{"formula": "tetragonal ordered Ga₀.₅Al₀.₅P", "sg": "#115", "case": "(112) face", "xc": "r²SCAN+rVV10", "IP [eV]": 5.78}